Computed values

Calculations on loss of O⁻ from gaseous TeO2Br2⁻ to give TeOBr2 with ωB97M-V//ωB97X-D3(BJ) (remark: not checked against measurements) yield a dissociation energy at 0 K of 4.25 eV.